Computed values

Calculations on the rhodium manganese nickel selenide RhMnNi2Se8 in C2/m, monoclinic with PBEsol (remark: not the ground state) yield a magnetic moment per atom of 0.23 μB per atom.